Mn₂GeSe₄ in Cmmm | TM (remark: not the ground state; doubtful: it includes the strain energy of another functional's geometry) | enthalpy of formation -0.36 eV per atom